Simulation summary

DFT-LDA run on Al2SeS [R3m] finished: formation energy per atom = -0.8 eV per atom
LAK run on Ru3Pd3Al5Ge [Cmm2] (remark: doubtful: it includes the strain energy of another functional's geometry) finished: formation energy per atom = -0.7 eV per atom
rVV10 run on triclinic C10H6Cl2AuI4N2 [P-1] finished: formation energy per atom = -0.1 eV per atom
SevenNet-l3i5 (machine-learned potential) run on NaAgGaBO4 [I-4] finished: formation energy per atom = -1.7 eV per atom
DFT-LDA run on CaRuFeP2 [I-4m2] finished: formation energy per atom = -1.0 eV per atom
r2SCAN meta-GGA run on rhombohedral CsRb2Ag3As2 [R-3m] finished: formation energy per atom = -0.5 eV per atom
DFT (PBEsol) run on hexagonal CaHgGe [P6_3mc] finished: formation energy per atom = -0.6 eV per atom
BEEF-vdW run on La4Ni8CuAgSb6 [I-42m] (remark: doubtful: it includes the strain energy of another functional's geometry) finished: formation energy per atom = -0.6 eV per atom
OFR2 run on monoclinic Y3Co2Sn3 [C2/m] (remark: doubtful: it includes the strain energy of another functional's geometry) finished: formation energy per atom = -0.5 eV per atom
PET-MAD-S 1.6+D3(BJ) (machine-learned potential) run on triclinic AlIn3Se4 [P1], P1 configuration, 50% heteroatomic pairs finished: formation energy per atom = -0.7 eV per atom
DFT (PBEsol) run on monoclinic Sc4SSe5 [C2/m] finished: formation energy per atom = -1.7 eV per atom
r²SCAN+SOC run on rhombohedral BaAgZn2 [R-3m] finished: formation energy per atom = -0.2 eV per atom
r2SCAN meta-GGA run on hexagonal Sc6ZnS2 [P-62m], P-62m configuration, 67% heteroatomic pairs finished: formation energy per atom = -0.9 eV per atom
BEEF-vdW run on Y2PN2 [I4/mmm] finished: formation energy per atom = -0.7 eV per atom
r²SCAN+rVV10 run on trigonal GeGa4STe6 [P-3m1] finished: formation energy per atom = -0.2 eV per atom
PET-OMat-S (machine-learned potential) run on monoclinic Fe2Mn [C2/m] finished: formation energy per atom = 0.0 eV per atom
DFT-LDA run on cubic Cs2PbF6 [Fm-3m] (remark: doubtful: it includes the strain energy of another functional's geometry) finished: formation energy per atom = -2.6 eV per atom
DFT (PBEsol) run on rhombohedral PdCu2Zn2 [R-3m] finished: formation energy per atom = -0.2 eV per atom
DFT (PBEsol) run on hexagonal Sc3Pd2Ga4 [P-6] finished: formation energy per atom = -0.8 eV per atom
DFT-LDA run on cubic Hf2Ni6B [Fm-3m] (remark: doubtful: it includes the strain energy of another functional's geometry) finished: formation energy per atom = -0.5 eV per atom
SevenNet-0 (machine-learned potential) run on delta-Ni5Ga3 finished: formation energy per atom = -0.4 eV per atom
DFT-LDA run on triclinic C20H10F8O4 [P-1] (remark: doubtful: it includes the strain energy of another functional's geometry) finished: formation energy per atom = -0.6 eV per atom
OFR2 run on tetragonal CaCu4Sb2 [P4_2/mnm] (remark: doubtful: it includes the strain energy of another functional's geometry) finished: formation energy per atom = -0.2 eV per atom
optB86b-vdW run on In2AsAl2P5 [I-4m2] (remark: doubtful: it includes the strain energy of another functional's geometry) finished: formation energy per atom = -0.2 eV per atom
vdW-DF2 run on cubic GeC2As4 [Pn-3m] (remark: doubtful: it includes the strain energy of another functional's geometry) finished: formation energy per atom = 1.4 eV per atom
DFT (PBEsol) run on tetragonal CaMg2P2 [I4/mmm] finished: formation energy per atom = -0.8 eV per atom
DFT (PBEsol) run on orthorhombic Pb2P2O5 [Immm] finished: formation energy per atom = -1.1 eV per atom
PET-OMat-S (machine-learned potential) run on hexagonal GaBN2 [P-6m2] (remark: doubtful: it includes the strain energy of another functional's geometry) finished: formation energy per atom = 0.1 eV per atom
MACE-MPA-0 (machine-learned potential) run on monoclinic AlBiO3 [C2/m] finished: formation energy per atom = -2.2 eV per atom
r²SCAN+SOC run on tetragonal LaOs2Hg2C [P4/mmm] finished: formation energy per atom = 0.0 eV per atom
PET-OMat-S (machine-learned potential) run on orthorhombic TiAg6Al5 [Cmmm] finished: formation energy per atom = 0.0 eV per atom
HSE06 hybrid DFT run on tetragonal ScSi2 [I4_1/amd] (remark: doubtful: it includes the strain energy of another functional's geometry) finished: formation energy per atom = -0.4 eV per atom